AM05 predicts that the neutral point defect V_Ni (next to 3 Mo, 2 Ni and 5 Si) in MoNi2Si3 in Pmc21, No. 26 (24-atom supercell) has a density of states within about 0.4 eV of the Fermi level of 0.306 states/eV per atom.

HSE06 hybrid DFT gives the (110) surface plane of Mn4FeNi5 in P4/mmm, No. 123 (slab thickness = 7.7 Å) (remark: doubtful) a work function of 3.95 eV.

HSE06 hybrid DFT gives the point defect Cu_Ni in MgNiSi in P4/nmm, No. 129 (1-in-8 replacement) a substitution energy of 0.83 eV.

DFT-LDA gives the point defect Sb_S (next to 2 Sn and 1 Zr) in ZrTiSn2S8 in P2/m, No. 10 (1-in-16 replacement) a substitution energy of 1.34 eV.

DD-r2SCANH gives a neutral As-on-Al antisite (site 1 of 2) in Ga6Al2P3As5 in Pm (32-atom cell) (remark: doubtful) a computed widest gap near the Fermi level of 0.358 eV.

PET-OMAD-S (machine-learned potential) gives the (110) surface plane of Y4CTe2 in C2/m, No. 12 (slab thickness = 10.9 Å) a surface energy of 0.95 J/m².

HSE06 hybrid DFT gives an atomically thin sheet of Hf2TaSSe5 a work function of 4.90 eV.

Experiment gives Fe (phase not stated) a band gap of 0 eV (a metal, no gap). r2SCAN meta-GGA predicts that Fe in R-3m has a computed band gap of 0.00 eV.

HLE16 gives Li3BiO4 in Fmmm, No. 69 a median energy of the optical transitions of 4.805 eV.

r2SCAN meta-GGA predicts that the point defect Co_Pd (site 4 of 5) in Mg3Pd12Ga in P4/mmm, No. 123 (1-in-24 replacement) has a density of states within about 0.4 eV of the Fermi level of 0.705 states/eV per atom, a spin polarisation near the Fermi level of -4.93 %, a net spin moment of the cell of 3.416 μB and a largest spin moment on one atom of 2.278 μB.

vdW-DF2 gives the neutral point defect C_i in Ca2Pd3Au in R-3m, No. 166 (24-atom supercell, referenced to the pure elements) (remark: doubtful: it includes the strain energy of another functional's geometry) a defect formation energy of 2.93 eV.

PBEsol+SOC predicts that the (100) surface plane of CoPt3Ni2 in C2/m, No. 12 (slab thickness = 6.5 Å) has a work function of 5.34 eV.